At the r²SCAN+rVV10 level, a 6-atom Al nanocluster on a single-layer 1T-HfS2 nanosheet (most favorable adsorption geometry found, cluster unreacted with the surface) (remark: this method missed its lab check; a larger cell may hold a lower, longer shape) shows an average adatom–adatom binding energy per atom of the cluster, isolated-adatom reference (positive = attractive) of 0.15 eV, a dissociation energy for loss of one atom as an isolated adatom of 0.49 eV, an energy per metal atom referenced to the bulk phase of the metal of 1.21 eV, an E_b/n relative to isolated gas-phase atoms (positive = bound) of 2.53 eV, a reaction energy for dissociation into adsorbed fragments of 4 and 2 atoms of 0.65 eV and a reaction energy for dissociation into adsorbed fragments of 3 and 3 atoms of 0.68 eV. According to r²SCAN, Si at the Σ9 (111)/(-1-15) asymmetric [1-10] tilt boundary of an fcc Cu bicrystal (Γ = 1/1.00 atoms/nm²) (remark: this method missed its lab check) has an impurity segregation energy from substitutional solution in bulk copper, energetically most favourable site (negative if bound) of -0.22 eV.